Computed values

Calculations on Sb₄SiTe₇ (space group P3̄m1, trigonal) with r2SCAN+D4 yield a formation energy of a surface Te vacancy of 0.52 eV.

Calculations on Y₂MgTe₄ (space group R3̄m, rhombohedral) (element: Te) with r2SCAN+rVV10 yield a formation energy of a surface Te vacancy of 3.68 eV.

With r2SCAN+rVV10, we obtain for CaLu2ZrTe6 (space group C2/m) (element: Te) a formation energy of a surface Te vacancy of 3.46 eV.

With r2SCAN+rVV10, we obtain for ordered Hg₀.₂₅Cd₀.₇₅Te (space group P4̄3m, cubic) a formation energy of a surface Te vacancy of 1.22 eV.

With r2SCAN+D4, we obtain for BiSb3Te6 (space group R3m) a formation energy of a surface Te vacancy of 0.69 eV.